K₂AsBr₅ [I4mm] by r2SCAN+rVV10 → distance to the next valence band 0.33 eV
KAgCdSe2 [Cmme] by r2SCAN+rVV10 → distance to the next valence band 0.45 eV
BeGaAlSe₄ [I4̄] by r²SCAN → distance to the next valence band 0.00 eV
KGe₂N₃ [Cmc2₁] by r²SCAN → distance to the next valence band 0.35 eV
KZnPO₄ [Pna2₁] by r²SCAN → distance to the next valence band 0.00 eV
CsYGeS₄ [P2₁/m] by r2SCAN+rVV10 → distance to the next valence band 0.31 eV
KYCl₄ [P2/c] by r2SCAN+rVV10 → distance to the next valence band 0.02 eV
CsHgAsSe₃ [P2₁/c] by r2SCAN+rVV10 → distance to the next valence band 0.00 eV